* FeRuSrGe2 [I-4m2, No. 119], neutral vacant Fe site, 25-atom cell, from the pure elements: hybrid DFT (HSE06) (remark: doubtful: it includes the strain energy of another functional's geometry) formation energy 0.88 eV